First-principles data

Crystal	System	Method	Remark	Hf 4f7/2 BE (vs. E_vac of the adsorbate-free surface, one-point calibration to experiment) [eV]
hydroxylated (001) face of monoclinic-phase HfO₂ bearing 7.6 bridging OH groups per square nanometer	surface Hf atom (bonded to 6 O, and to Cl of the adsorbate; 1.1 Å below the adsorbate-free surface's top heavy atom) beside the adsorbed product of the step O-H* + O-HfCl3* → (O)2HfCl2* + HCl (earlier: HfCl4 binds at O-H and loses Cl as HCl), areal coverage of 0.95 per square nanometer	HSE06 ΔSCF on r2SCAN+rVV10 geometries	its lab check passed, but had no case like this; its calibration, in a metal, may not carry over; the product may have lower forms; less sure for a transition metal in a compound	21.88